DFT results

According to transition-state theory on PBEsol, a single Mo adatom on two layers of pseudomorphic Mo on Ru(0001) (remark: not checked against measurements; the adatom is partly embedded, or the surface buckles under it; probably depends on the cell's size; the added element's arrangement is assumed; the prefactor is assumed, and may be tenfold off) has a single-path hopping rate in the most favorable direction at 25 °C of 7e+06 s⁻¹, a single-path hopping rate in the most favorable direction at 100 °C of 1.4e+08 s⁻¹, a single-path hopping rate in the most favorable direction at 250 °C of 4.4e+09 s⁻¹ and a single-path hopping rate in the most favorable direction at 400 °C of 3.2e+10 s⁻¹.

According to transition-state theory on r2SCAN+rVV10, a Ge adatom on Al(100) (remark: this method missed its lab check on barriers) has a single-path hopping rate in the most favorable direction at 25 °C of 0.0058 s⁻¹, a single-path hopping rate in the most favorable direction at 100 °C of 5.2 s⁻¹, a single-path hopping rate in the most favorable direction at 250 °C of 12000 s⁻¹ and a single-path hopping rate in the most favorable direction at 400 °C of 900000 s⁻¹.

At the transition-state theory on PBEsol with r2SCAN+rVV10's prefactor level, an isolated Co adatom on 2 ML of pseudomorphic Pt on Ir(111) (remark: not checked against measurements; the added element's arrangement is assumed) shows a single-path hopping rate in the most favorable direction at 25 °C of 1.5e+09 s⁻¹, a single-path hopping rate in the most favorable direction at 100 °C of 6.4e+09 s⁻¹, a single-path hopping rate in the most favorable direction at 250 °C of 3.4e+10 s⁻¹ and a single-path hopping rate in the most favorable direction at 400 °C of 8.7e+10 s⁻¹.

According to transition-state theory on HSE06//r2SCAN+rVV10 with r2SCAN+rVV10's prefactor, a single Si adatom on monolayer h-BN (remark: the same calculation in r2SCAN+rVV10 missed its lab check on barriers) has a single-path hopping rate in the most favorable direction at 25 °C of 2.1e+06 s⁻¹, a single-path hopping rate in the most favorable direction at 100 °C of 4.8e+07 s⁻¹, a single-path hopping rate in the most favorable direction at 250 °C of 1.7e+09 s⁻¹ and a single-path hopping rate in the most favorable direction at 400 °C of 1.3e+10 s⁻¹.

At the transition-state theory on RPBE with PBEsol's prefactor level, an isolated Co adatom on 2 ML of pseudomorphic Cu on Rh(111) (remark: not checked against measurements; the added element's arrangement is assumed; only a scale, as the barrier is under 3 kT) shows a single-path hopping rate in the most favorable direction at 25 °C of 8e+11 s⁻¹, a single-path hopping rate in the most favorable direction at 100 °C of 1e+12 s⁻¹, a single-path hopping rate in the most favorable direction at 250 °C of 1.4e+12 s⁻¹ and a single-path hopping rate in the most favorable direction at 400 °C of 1.7e+12 s⁻¹.

According to transition-state theory on RPBE, single Zr adatom, θ-TaN(0001) with full NH coverage in place of the next N (remark: the same calculation in r2SCAN+rVV10 missed its lab check on barriers; it has partly or wholly broken a bond of the surface; an idealized termination; the prefactor is assumed, and may be tenfold off) has a single-path hopping rate in the most favorable direction at 25 °C of 2.1e-12 s⁻¹, a single-path hopping rate in the most favorable direction at 100 °C of 2.2e-07 s⁻¹, a single-path hopping rate in the most favorable direction at 250 °C of 0.12 s⁻¹ and a single-path hopping rate in the most favorable direction at 400 °C of 200 s⁻¹.

At the transition-state theory on RPBE with PBEsol's prefactor level, a single Au adatom on Hf(0001) (remark: the same calculation in r2SCAN+rVV10 missed its lab check on barriers; the slab's magnetism may be an artefact) shows a single-path hopping rate in the most favorable direction at 25 °C of 4.2e+08 s⁻¹, a single-path hopping rate in the most favorable direction at 100 °C of 2.1e+09 s⁻¹, a single-path hopping rate in the most favorable direction at 250 °C of 1.4e+10 s⁻¹ and a single-path hopping rate in the most favorable direction at 400 °C of 3.8e+10 s⁻¹.

At the transition-state theory on PBEsol with r2SCAN+rVV10's prefactor level, an Al adatom on Ag(100) (remark: the same calculation in r2SCAN+rVV10 missed its lab check on barriers) shows a single-path hopping rate in the most favorable direction at 25 °C of 180 s⁻¹, a single-path hopping rate in the most favorable direction at 100 °C of 24000 s⁻¹, a single-path hopping rate in the most favorable direction at 250 °C of 6.2e+06 s⁻¹ and a single-path hopping rate in the most favorable direction at 400 °C of 1.3e+08 s⁻¹.

According to transition-state theory on RPBE with r2SCAN+rVV10's prefactor, a Cr adatom on Pt(111) (remark: the same calculation in r2SCAN+rVV10 missed its lab check on barriers) has a single-path hopping rate in the most favorable direction at 25 °C of 1.5e+10 s⁻¹ and a single-path hopping rate in the most favorable direction at 100 °C of 4.2e+10 s⁻¹.

At the transition-state theory on r2SCAN+rVV10 level, a Zn adatom on Os(0001) (remark: this method missed its lab check on barriers; only a scale, as the barrier is under 3 kT) shows a single-path hopping rate in the most favorable direction at 400 °C of 2e+11 s⁻¹.

At the transition-state theory on r2SCAN+rVV10 with PBEsol's prefactor level, a Mn adatom on Ti(0001) (remark: this method missed its lab check on barriers; functionals disagree on its spin; only a scale, as the barrier is under 3 kT) shows a single-path hopping rate in the most favorable direction at 25 °C of 2.9e+11 s⁻¹, a single-path hopping rate in the most favorable direction at 100 °C of 5.1e+11 s⁻¹, a single-path hopping rate in the most favorable direction at 250 °C of 1e+12 s⁻¹ and a single-path hopping rate in the most favorable direction at 400 °C of 1.4e+12 s⁻¹.

At the transition-state theory on r2SCAN+rVV10 level, a single Co adatom on monolayer WS2 under 1.5% of biaxial tension (remark: this method missed its lab check on barriers) shows a single-path hopping rate in the most favorable direction at 25 °C of 0.059 s⁻¹, a single-path hopping rate in the most favorable direction at 100 °C of 37 s⁻¹, a single-path hopping rate in the most favorable direction at 250 °C of 56000 s⁻¹ and a single-path hopping rate in the most favorable direction at 400 °C of 3.2e+06 s⁻¹.

At the transition-state theory on HSE06//r2SCAN+rVV10 with r2SCAN+rVV10's prefactor level, a Pb monomer on bare InP(110) (remark: the same calculation in r2SCAN+rVV10 missed its lab check on barriers) shows a single-path hopping rate in the most favorable direction at 25 °C of 170000 s⁻¹, a single-path hopping rate in the most favorable direction at 100 °C of 4.1e+06 s⁻¹, a single-path hopping rate in the most favorable direction at 250 °C of 1.6e+08 s⁻¹ and a single-path hopping rate in the most favorable direction at 400 °C of 1.2e+09 s⁻¹.

According to transition-state theory on RPBE with r2SCAN+rVV10's prefactor, a single Al adatom on bare CoSi2(111), ending in a Si-Co-Si trilayer (remark: the same calculation in r2SCAN+rVV10 missed its lab check on barriers) has a single-path hopping rate in the most favorable direction at 25 °C of 0.00020 s⁻¹, a single-path hopping rate in the most favorable direction at 100 °C of 0.45 s⁻¹, a single-path hopping rate in the most favorable direction at 250 °C of 3100 s⁻¹ and a single-path hopping rate in the most favorable direction at 400 °C of 410000 s⁻¹.

According to transition-state theory on rev-vdW-DF2, a single Au adatom on bare RuAl(110) (remark: the same calculation in r2SCAN+rVV10 missed its lab check on barriers) has a single-path hopping rate in the most favorable direction at 25 °C of 1.5e+08 s⁻¹, a single-path hopping rate in the most favorable direction at 100 °C of 9e+08 s⁻¹, a single-path hopping rate in the most favorable direction at 250 °C of 6.9e+09 s⁻¹ and a single-path hopping rate in the most favorable direction at 400 °C of 2.1e+10 s⁻¹.

According to transition-state theory on PBEsol with r2SCAN+rVV10's prefactor, a P adatom on Nb(110) (remark: the same calculation in r2SCAN+rVV10 missed its lab check on barriers) has a single-path hopping rate in the most favorable direction at 25 °C of 42 s⁻¹, a single-path hopping rate in the most favorable direction at 100 °C of 6800 s⁻¹, a single-path hopping rate in the most favorable direction at 250 °C of 2.2e+06 s⁻¹ and a single-path hopping rate in the most favorable direction at 400 °C of 5.5e+07 s⁻¹.

At the transition-state theory on RPBE with r2SCAN+rVV10's prefactor level, one W adatom on 0.25 ML C/Cu(100) (remark: not checked against measurements; a lower site may have been missed; the adatom is metastable, as it's lower once it enters or rearranges the surface; functionals disagree on its spin; the added element's arrangement is assumed) shows a single-path hopping rate in the most favorable direction at 25 °C of 22 s⁻¹, a single-path hopping rate in the most favorable direction at 100 °C of 3700 s⁻¹, a single-path hopping rate in the most favorable direction at 250 °C of 1.3e+06 s⁻¹ and a single-path hopping rate in the most favorable direction at 400 °C of 3.2e+07 s⁻¹.

At the transition-state theory on RPBE with r2SCAN+rVV10's prefactor level, a Si adatom on Au(100) (remark: the same calculation in r2SCAN+rVV10 missed its lab check on barriers) shows a single-path hopping rate in the most favorable direction at 25 °C of 0.00017 s⁻¹, a single-path hopping rate in the most favorable direction at 100 °C of 0.34 s⁻¹, a single-path hopping rate in the most favorable direction at 250 °C of 2000 s⁻¹ and a single-path hopping rate in the most favorable direction at 400 °C of 250000 s⁻¹.

According to transition-state theory on PBEsol, a lone W adatom on the Mn-alloyed Ta(110) surface, with Mn in 25% of top-layer sites (remark: not checked against measurements; a lower site may have been missed; the clean slab's structure differs between functionals; the added element's arrangement is assumed) has a single-path hopping rate in the most favorable direction at 25 °C of 3.8e-23 s⁻¹, a single-path hopping rate in the most favorable direction at 100 °C of 3.9e-16 s⁻¹, a single-path hopping rate in the most favorable direction at 250 °C of 3.9e-08 s⁻¹ and a single-path hopping rate in the most favorable direction at 400 °C of 0.0010 s⁻¹.

At the transition-state theory on RPBE with r2SCAN+rVV10's prefactor level, an adsorbed Cr monomer on TiN(111) precovered with one monolayer of O in the positions of the next N atoms (remark: the same calculation in r2SCAN+rVV10 missed its lab check on barriers; an idealized termination) shows a single-path hopping rate in the most favorable direction at 25 °C of 8.2e+09 s⁻¹, a single-path hopping rate in the most favorable direction at 100 °C of 2.5e+10 s⁻¹ and a single-path hopping rate in the most favorable direction at 250 °C of 8.9e+10 s⁻¹.

At the transition-state theory on HSE06//r2SCAN+rVV10 with r2SCAN+rVV10's prefactor level, a single Ge adatom on monolayer 1T-PtS2 (remark: the same calculation in r2SCAN+rVV10 missed its lab check on barriers) shows a single-path hopping rate in the most favorable direction at 25 °C of 7.1e+10 s⁻¹.

According to transition-state theory on r2SCAN+rVV10, a H adatom on Zn(0001) (remark: this method missed its lab check on barriers) has a single-path hopping rate in the most favorable direction at 25 °C of 2.3e+11 s⁻¹ and a single-path hopping rate in the most favorable direction at 100 °C of 4.6e+11 s⁻¹.

At the transition-state theory on rev-vdW-DF2 level, one sodium atom adsorbed on the bare (001) face of β-phase Mo2N (remark: the same calculation in r2SCAN+rVV10 missed its lab check on barriers) shows a single-path hopping rate in the most favorable direction at 25 °C of 1.5e+10 s⁻¹ and a single-path hopping rate in the most favorable direction at 100 °C of 4e+10 s⁻¹.

At the transition-state theory on rev-vdW-DF2 with r2SCAN+rVV10's prefactor level, a single Ti adatom on bare MgO(100) (remark: the same calculation in r2SCAN+rVV10 missed its lab check on barriers) shows a single-path hopping rate in the most favorable direction at 25 °C of 2.7 s⁻¹, a single-path hopping rate in the most favorable direction at 100 °C of 520 s⁻¹, a single-path hopping rate in the most favorable direction at 250 °C of 210000 s⁻¹ and a single-path hopping rate in the most favorable direction at 400 °C of 5.8e+06 s⁻¹.

At the transition-state theory on PBEsol with r2SCAN+rVV10's prefactor level, a single Al adatom on Si(100)-(2×1), with one OH and one H on each dimer, and every OH on the same side of the row (remark: the same calculation in r2SCAN+rVV10 missed its lab check on barriers; the adatom is only metastable, as it can react with the surface; the search for paths was incomplete) shows a single-path hopping rate in the most favorable direction at 25 °C of 930000 s⁻¹, a single-path hopping rate in the most favorable direction at 100 °C of 2.3e+07 s⁻¹, a single-path hopping rate in the most favorable direction at 250 °C of 8.9e+08 s⁻¹ and a single-path hopping rate in the most favorable direction at 400 °C of 6.7e+09 s⁻¹.

At the transition-state theory on r2SCAN+rVV10 level, one Pd adatom on bare α-quartz SiO2(0001) with a siloxane-closed (Si–O–Si) termination (remark: this method missed its lab check on barriers; only a scale, as the barrier is under 3 kT) shows a single-path hopping rate in the most favorable direction at 25 °C of 2.8e+11 s⁻¹, a single-path hopping rate in the most favorable direction at 100 °C of 3.7e+11 s⁻¹, a single-path hopping rate in the most favorable direction at 250 °C of 5e+11 s⁻¹ and a single-path hopping rate in the most favorable direction at 400 °C of 6e+11 s⁻¹.

At the transition-state theory on RPBE level, a single Ag adatom on Ni(111) under 1.5% of biaxial tension (remark: not checked against measurements; only a scale, as the barrier is under 3 kT) shows a single-path hopping rate in the most favorable direction at 25 °C of 1.7e+11 s⁻¹, a single-path hopping rate in the most favorable direction at 100 °C of 2.4e+11 s⁻¹, a single-path hopping rate in the most favorable direction at 250 °C of 3.7e+11 s⁻¹ and a single-path hopping rate in the most favorable direction at 400 °C of 4.7e+11 s⁻¹.

At the transition-state theory on r2SCAN+rVV10 with rev-vdW-DF2's prefactor level, a single rhenium adatom on the clean (001) face of tetragonal W2N isostructural with β-Mo2N (remark: this method missed its lab check on barriers; the adatom is only metastable, as it can enter the surface; the adatom is metastable, as it's lower once it enters or rearranges the surface; functionals disagree on its spin; the slab's magnetism may be an artefact; the surface is metastable, as it has a lower form) shows a single-path hopping rate in the most favorable direction at 25 °C of 5.9e-11 s⁻¹, a single-path hopping rate in the most favorable direction at 100 °C of 1.8e-06 s⁻¹, a single-path hopping rate in the most favorable direction at 250 °C of 0.24 s⁻¹ and a single-path hopping rate in the most favorable direction at 400 °C of 170 s⁻¹.